r2SCAN with HSE06 band edges predicts that TaN on AlGaAs2(001) (remark: this method failed a lab check: a barrier's change between two contacts on one III–V crystal; this method failed a lab check: a barrier's change between two nitrides or other such compounds on Si or Ge) has an electron injection barrier of 1.24 eV and a hole injection barrier of 0.49 eV.
r2SCAN+rVV10 with HSE06 band edges predicts that the orthorhombic Ag3Sn(100)/tetragonal HfO2(101) contact (remark: this method failed a lab check: a barrier's change between two metals on one substrate) has an electron injection barrier of 2.36 eV and a hole injection barrier of 3.94 eV.
r2SCAN with HSE06 band edges gives Si(110) with a Ni3B overlayer (remark: this method failed its lab check) an electron injection barrier of 0.51 eV and a hole injection barrier of 0.61 eV.
r2SCAN+rVV10 with HSE06 band edges gives the cubic Nb3Sn(100)/rhombohedral Al2O3(11-23) contact (remark: this method failed a lab check: a barrier's change between two metals on one substrate) an electron injection barrier of 3.66 eV and a hole injection barrier of 4.54 eV.